compound  system  method  ⁶⁹Ga quadrupole coupling constant [MHz]  atomic spin population (Voronoi partitioning) [electrons]
gallium nitride  Si_Ga–Fe_Ga pair, charge +1, spin 5/2, about C1 symmetry, nucleus: Ga with 4 N at 1.93 to 2.01 Å, 3.15 Å from the atom with the most spin  PBEsol on HSE06 geometries  14.4  0.015